DFT results

The etch step (*O)SiF3 + HCl(g) → *OH + SiClF3(g) (HCl breaking the last Si-O back bond; once the site has reacted with 1 HF) on fluorine-terminated (0001) surface of α-quartz SiO2 (9.7 F atoms per nm²) (1.44 nm² surface cell) was studied in HSE06-D3(BJ)//r2SCAN+rVV10 with a ωB97M-V cluster correction (remark: r2SCAN+rVV10 missed its lab check on barriers; a higher saddle may lie on the way), where its ΔE‡ relative to the adsorbed reactants equals 1.78 eV, its TS energy relative to isolated reactants equals 1.58 eV, its backward barrier from the surface-bound products equals 1.59 eV and its largest forward energy span between any two states of the reaction profile, including desorption equals 1.78 eV. Within rev-vdW-DF2//r2SCAN+rVV10, the reaction O-H* + O-Hf(NEtMe)3* → (O)2Hf(NEtMe)2* + HNEtMe (later ligand exchange; following O-H* + Hf(NEtMe)4 → O-Hf(NEtMe)3* + HNEtMe; the grafted Hf is bonded to one O of the surface) on Si(100)-(2×1), with one OH and one H on each dimer, and every OH on the same side of the row (1.18 nm² cell) (remark: r2SCAN+rVV10 missed its lab check on barriers; may be largely strain) is found to have a forward reaction barrier, Ea,fwd of 0.19 eV, a backward barrier from the adsorbed products of 1.10 eV and a maximum uphill energy along the full pathway through desorption, from any state to any later one of 0.87 eV.